Simulation summary

LaAlB4 in #55 by DFT (r2SCAN) => shear modulus of elasticity 136 GPa, tensile modulus 319 GPa
Zr5Pb4 in P63/mcm by DFT (r2SCAN) => shear modulus of elasticity 60 GPa, tensile modulus 150 GPa
Ge5Si in #36 by DFT (r2SCAN) => shear modulus of elasticity 58 GPa, tensile modulus 139 GPa
CsRaBiTeO6 in #131 by DFT (r2SCAN) => shear modulus of elasticity 67 GPa, tensile modulus 169 GPa
MgB2N2 in R-3m by DFT (r2SCAN) => shear modulus of elasticity 238 GPa, tensile modulus 547 GPa
Hf6N in #51 by DFT (r2SCAN) => shear modulus of elasticity 78 GPa, tensile modulus 195 GPa
FeB-type NdPt by DFT (r2SCAN) => shear modulus of elasticity 32 GPa, tensile modulus 86 GPa
Sr6TiSi5O18 in #5 by r²SCAN+rVV10 => shear modulus of elasticity 42 GPa, tensile modulus 108 GPa
Zr13Nb3N16 in Pm-3m by DFT-PBEsol => shear modulus of elasticity 156 GPa, tensile modulus 395 GPa
Ni3Be2 in #123 by DFT (r2SCAN) => shear modulus of elasticity 106 GPa, tensile modulus 270 GPa
scandium(III) chromate (Sc2Cr3O12) in #42 by r²SCAN+rVV10 => shear modulus of elasticity 26 GPa, tensile modulus 61 GPa
GeMoO5 in P4/n by r²SCAN+U => shear modulus of elasticity 39 GPa, tensile modulus 89 GPa